1. fully dehydroxylated α-quartz SiO2(0001) face with surface siloxane bridges, N atom (in C9H24HfN3; bonded to 2 C and Hf; one of 3 alike) of the adsorbed product of the step Hf(NEtMe)4 → Hf(NEtMe)3* + NEtMe*, adsorbed at a surface density of 0.70 × 10¹⁴ per cm²: r²SCAN ΔSCF on r²SCAN+rVV10 geometries (remark: its lab check passed, but had no case like this; the product may have lower forms) BE(N 1s) relative to E_vac of the surface prior to adsorption (single-line experimental calibration) 403.01 eV
2. hydroxylated (-111) face of monoclinic-phase ZrO2 with bridge-bonded OH at an areal density of 4.5 nm⁻², band of the O-H stretch of hydrogen-bonded OH bonded to two Zr (one mode per cell) at the reacting site after the step O-H* + HfCl4 → O-HfCl3* + HCl, A_cell = 1.3 nm²: r²SCAN+rVV10 (remark: such values missed their lab check in r2SCAN+rVV10; the product may have lower forms; rough for a hydrogen-bonded group) 0→1 transition wavenumber (Morse oscillator estimate) 3462 cm⁻¹
3. anatase TiO2:Zn,Sb (1 Zn and 2 Sb at Ti sites, 16-formula-unit cell), minimum-energy configuration among those examined, no residual stress, sp. gr. C2, anatase parent-cell axes (a ≤ b), monodomain at constant strain and 0 K: DFT (LDA) (remark: the same calculation in r2SCAN+rVV10 missed its lab check) b-axis large-signal dielectric constant κ for a ±1 MV/cm field swing 40.8, change in b-axis polarization from 0 to 1 MV/cm, for the stiffer sign of the field 3.52 μC/cm², volumetric capacitive energy density at 1 MV cm⁻¹ along b, for the field sign giving the smaller induced polarization 1.75 J/cm³, field-induced polarization at 1 MV/cm along b in the softer sense 3.54 μC/cm², Wst (1 MV/cm, E ∥ b, softer sense) 1.77 J/cm³
4. fluorinated α-Al2O3(0001) surface with 15.3 bridging F atoms per nm², C atom (in CH2; bonded to 2 H, and to F and Al of the surface) of reacted CH2 (turned into CH2F (with F from the slab, on Al)), adsorbed at a surface density of 0.73 × 10¹⁴ per cm²: HSE06 ΔSCF on r²SCAN+rVV10 geometries (remark: its lab check passed, but had no case like this; other products may be lower) BE(C 1s) relative to E_vac of the surface prior to adsorption (single-line experimental calibration) 291.87 eV
5. bare CoSi2(111), ending in a Si-Co-Si trilayer, ordered monolayer of the phosphonic acid C12H27O3P (R-PO(OH)2 → RPO3H* + ½ H2, R = dodecyl), areal density 4.1 nm⁻², 2-molecule supercell: r²SCAN+rVV10 on rev-vdW-DF2 geometries (remark: not checked against measurements; a proton has passed between the heads, so the equation gives their average form; includes a rearrangement of the surface) monolayer formation energy per molecule from the uncoated substrate and the vapor (negative values favorable) -3.35 eV
6. [Ti(C3H2O4)2(OH)(H2O)]− in water, octahedral, singlet, ligand bound by 4 carboxyl O; ligand, in any protonation state: malonate: B3LYP-D4/C-PCM with 12 explicit outer waters average Ti–O bond distance for coordinated carboxy groups 1.980 Å, average titanium–hydroxide bond distance 1.780 Å, ⟨r(Ti–OH2)⟩ 2.068 Å, hydrogen-bond number NHB (donor: solute, acceptor: outer waters) 3, hydrogen-bond number NHB (donor: outer waters, acceptor: solute) 7
7. Si3Ge (P-4m2) with a substitutional Mn concentration of 7.5×10²⁰/cm³ (6.25% of Ge lattice sites), ordered-alloy model without spin-orbit coupling, periodic arrangement of neutral dopant atoms, undoped bulk r2SCAN cell dimensions: HSE06 on r²SCAN geometries (remark: not checked against measurements; its carriers are neither clearly free nor bound) change in energy on doping of the lowest minority-spin level arising from the splitting of the conduction band edge 0.009 eV, spectral weight w of the lowest-lying sublevel of the minority-spin conduction-band edge 75 %, ΔE_CBM (doped − undoped, 2nd-lowest sublevel, minority spin) 0.315 eV, minority-spin spectral weight of the second-lowest CBM sublevel 18 %
8. Si-Si bond oxidation by H2O2 in water (silicon cluster model SiH2(SiH3)-SiH3), with 4 extra water molecules treated explicitly, 1 mol L⁻¹ etchant, oxidation via a multistep mechanism: DLPNO-CCSD(T)/CBS//B3LYP-D4 plus ωB97M-V/SMD solvation (remark: this method missed its lab check) complexation free energy at 25 °C (reactant complex minus separated reactants) 30.7 kJ mol⁻¹, Gibbs energy of the uncleaved intermediate referenced to infinitely separated reactants at 25 °C 107.4 kJ mol⁻¹, ΔG(TS2) vs. separated reactants (Si–O forming, Si–Si and O–O breaking, 25 °C) 124.4 kJ mol⁻¹, Gibbs free energy of the product complex relative to the separated reactants at 25 °C -472.9 kJ mol⁻¹
9. heavily sulfur-doped BAs (F-43m, 1.1×10²¹ dopant atoms/cm³ on 3.12% of the arsenic sites), periodically repeated neutral dopants, lattice constants fixed at the undoped r2SCAN values: DFT-r2SCAN (remark: the same calculation in HSE06 missed its lab check) spin–orbit coupling (SOC) correction to the optical mass for rigid-band filling of the pure host to the same electron density 0.0 %
10. Ca4Ti3O10 in the Ruddlesden-Popper structure, film with 0% equibiaxial strain in the (001) plane, P21/c symmetry, Ruddlesden-Popper prototype cell axes, a ≤ b: PBEsol on r²SCAN+rVV10 geometries (remark: not checked against measurements; the Ruddlesden-Popper cell can't hold tilts that may lower it) mean Born effective charge Z*aa of O -3.01 e, mean oxygen dynamical effective charge along the b axis -3.01 e, mean O Born charge Z* parallel to the c axis -2.86 e
11. a-InGaZnO4 (6.9 OH/nm²), band of the O-H stretch of hydrogen-bonded OH bonded to Ga and In (one mode per cell) at the reacting site after the step O-ZrCl3* + H2O → O-ZrCl2(OH)* + HCl (earlier: ZrCl4 binds at O-H and loses Cl as HCl), A_cell = 1.2 nm²: DFT-PBEsol (remark: one small patch, and a learned potential made the glass; other bonds also changed, which the equation doesn't show; the product may have lower forms) bond length averaged over the stretching bonds 1.007 Å
12. Cr(CO)6 adsorbed on bare monoclinic HfO2(-111), coverage 0.76 per nm², intact: r²SCAN+rVV10 surface distortion energy 1.67 eV, E_def(adsorbate) 2.26 eV, interaction term of the adsorption energy, with adsorbate and surface in their deformed geometries -5.51 eV, ΔEc,nl on adsorption (nonlocal dispersion term) -0.65 eV
13. amorphous In-Ga-Zn oxide (In:Ga:Zn = 5:1:6), O atom (of a hydroxyl; neighbours In at 2.12 Å (which has 5 O), In at 2.14 Å (5 O), In at 2.63 Å (6 O); H at 0.991 Å; 0.99 Å from the defect) at interstitial H (charge +1; as a hydroxyl; nearest metals Ga at 2.6 Å, In at 2.7 Å, In at 2.8 Å, In at 2.9 Å and Zn at 3.3 Å): DFT-r2SCAN (remark: not checked against measurements; a learned potential made the glass; without the cell's charged background, about 0.2 eV higher per unit of positive charge; with the core hole its sign may differ) initial-state chemical shift of the O 1s binding energy from its mean in the defect-free film 1.14 eV, O 1s binding energy shift in the initial-state approximation, relative to the same atom without the defect 1.41 eV
14. 5-coordinated surface site of ScF3 (100), reaction Sc(NMe3)* + NMe3(g) → Sc(NMe3)2* at a top Sc atom (originally bonded to 5 F), A = 1.62 nm² per surface cell: r²SCAN+rVV10 (remark: not checked against measurements; a state may be metastable; includes a rearrangement of the surface) reaction energy of ligand uptake 0.34 eV
15. the reaction Ti(N(CH3)2)3(NH3)(Cp)* → Ti(N(CH3)2)3(Cp)* + NH3* on N/Ti-terminated TiN(100): r²SCAN+rVV10//rev-vdW-DF2 (remark: this method puts whole depositions too far uphill) ΔrE for separately adsorbed species -0.31 eV
16. H at an O vacancy site in amorphous In Al oxide with In and Al in the atomic ratio 2:1, average over sites: DFT-HSE06 (remark: a learned potential made the glass; not checked against measurements; in r2SCAN it would probably ionise first at some sites) minimum single-hop migration barrier of H among metal sites, q = +1 1.21 eV
17. CH3CCHCCH3* → CH3CCHCCH2* + H* step on a θ-CuAl2(101) slab with mixed Al/Cu termination: RPBE//rev-vdW-DF2 (remark: not checked against measurements; the surface itself rearranges) ΔrE for separately adsorbed species 0.18 eV
18. the gas-phase ligand exchange SiF4 + SiH(CH3)3 → SiHF3 + SiF(CH3)3: ωB97X-D3(BJ) entropy change of the reaction at 298 K and 1 bar 15.3 J/(mol K), ΔZPE of reaction -0.4 kJ mol⁻¹
19. H-terminated Si(110) (apart from the reaction site), band of the Si-H stretch of SiH bonded to three Si (one mode per cell) at the reacting site after the step Ge2H6(g) → Ge2H5* + H* (at two bonded surface atoms (bare Si and bare Si)), A_cell = 1.3 nm²: rev-vdW-DF2 (remark: the product may have lower forms) harmonic wavenumber 2062 cm⁻¹
20. polar orthorhombic (Pca21) Hf0.5Zr0.5O2 with Gd on 12.5% of the cation sites and compensating vacancies on 3.12% of the O sites, in-plane cell vectors of the polar phase's (111) plane scaled by -2% biaxial strain, own orientation of lowest energy, one special quasi-random Hf14Zr14Gd4O62 cell: r²SCAN+rVV10 Bader charge of Gd (average) 2.20 e, Bader charge of Hf (average) 2.72 e, Bader charge of Zr (average) 2.68 e, Bader charge of O (average) -1.36 e
21. ordered AlSb0.5As0.5 (space group P-4m2, tetragonal), B atom occupying a Sb lattice site, ordered structure, atoms exchanged with the bulk elements: DFT-HSE06 (remark: not converged with the cell's size; not checked against measurements) energy of formation for net charge -1 with the electron chemical potential at the VBM 3.36 eV
22. the reaction HCOOH* → COOH* + H* on Ir(111) precovered with 1.9 hfac per nm², 1.61 nm² cell, hfac: hexafluoroacetylacetonate: RPBE//rev-vdW-DF2 Ea,rev (from separately adsorbed products) 0.87 eV
23. bare Pt(111), ordered monolayer of the phosphonic acid C11H25O4P (R-PO(OH)2 → RPO3H* + ½ H2, R = 11-hydroxyundecyl), 5 molecules per nm², 1 per cell: optB88-vdW on rev-vdW-DF2 geometries (remark: not checked against measurements; includes a rearrangement of the surface) monolayer formation energy per molecule from the uncoated substrate and the vapor (negative values favorable) -2.28 eV
24. clean (010) surface of β-Ga2O3, surface Ga atom (bonded to 3 O, and to N of the adsorbate; 0.2 Å below the adsorbate-free surface's top heavy atom; one of 2 alike) beside the adsorbed product of the step Hf(NMe2)4 → Hf(NMe2)3* + NMe2*, adsorbed at a surface density of 0.73 × 10¹⁴ per cm²: PBEsol ΔSCF on r²SCAN+rVV10 geometries (remark: its lab check passed, but had no case like this; the surface is metastable, as it has a lower form; the product may have lower forms) Ga 2p3/2 chemical shift referenced to the substrate's own Ga 2p3/2 line 0.08 eV
25. bixbyite indium oxide, N atom occupying an O lattice site paired with a Ga atom occupying an In lattice site, defect charge +3, C1 point symmetry: PBEsol at r²SCAN's lattice d(N–O) at the defect 1.253 Å
26. the gas-phase oxidative addition RhH(PF3)3 + H2O → RhH2(OH)(PF3)3: ωB97M-V//ωB97X-D3(BJ) (remark: this method missed its lab check on activation energies) H(TS) − H(separated reactants) at 298 K on the singlet (S = 0) surface 133.7 kJ mol⁻¹
27. a-In–Ga–Zn–O with cation ratio In:Ga:Zn = 1:2:1, O atom (neighbours Ga at 1.80 Å (which has 4 O), In at 2.09 Å (5 O), In at 2.25 Å (6 O)), non-defective cell, melt-quench realization 7, spectrum broadened by 1 eV, photon energies calibrated using the experimental ZnO peak: r²SCAN with half a core hole (remark: not checked against measurements; a learned potential made the glass) O K-edge σ_abs at peak 1 of 3 0.78 Mb, σ_abs at O K-edge peak 2 of 3 1.27 Mb, absolute height of the 3rd of 3 oxygen K-edge absorption peaks 0.40 Mb
28. subsurface O interstitial in Si-terminated RhSi(011) with the MnP structure, b shortest, c longest (b < a < c), O layer of 5.1 nm⁻², 4 per cell, least tightly bound atom in the most stable site at depth ≤ 2.15 Å, with the others still on the surface: r²SCAN+rVV10 on rescaled rev-vdW-DF2 geometries (remark: the same calculation in rev-vdW-DF2 missed its lab check on pure metals; reference state: metastable, as a structure with a displaced host atom lies lower) E − E(O on surface) 1.26 eV
29. HfF4(-111), reaction Hf(OCH3)2* + 2 F* → Hf vacancy + HfF2(OCH3)2(g) at a top Hf atom (originally bonded to 6 F), 1.78 nm² cell: HSE06-D3(BJ)//r²SCAN+rVV10 (remark: not checked against measurements; a state may be metastable) E_des of the etch product 3.28 eV
30. the reaction Rh(EtCp)(chd)* + O* → Rh(chd)* + cyclo[C(CH2CH3)(O)CHCHCHCH]* on Rh(111) precovered with 7.6 O per nm², 1.57 nm² cell, chd: 1,3-cyclohexadiene: RPBE//rev-vdW-DF2 (remark: the layer rearranges into a lower form than its reference; includes a transfer of charge that depends on the cell, and is probably overstated; the layer has a lower arrangement that the search missed; the layer rearranges into a higher form than its reference, and a lower one may exist; the search may have missed a lower arrangement of the layer; the path may rise further; only an estimate, as no saddle converged) E_act vs. separately adsorbed reactants 3.36 eV
31. a single Ag adatom on graphene under 3% of biaxial tension: r²SCAN+rVV10 distance to the closest C atom at the energetically most favorable site 2.59 Å, adsorption height at the most stable site, measured from the clean surface's topmost atom 2.62 Å, atoms-in-molecules (AIM) charge at the lowest-energy site 0.06 e, abs(ms) of the adatom from Hirshfeld partitioning, lowest-energy adsorption site 0.80 μ_B
32. second transition state in the aqueous cleavage of the Si-O bond of Si(OH)2-O in the ring Si(OH)2O(SiH2O)4 (a cluster model of SiO2) by water (helped by NH3), 3 further explicit waters, etchant at 1 mol/L, associative path; at this point: Si-O breaks: ωB97M-V/SMD//B3LYP-D4 WBI of the Si–O bond to the leaving group 0.23, central Si atomic charge (IAO) 1.88 e, IAO partial charge of the leaving oxygen atom -1.04 e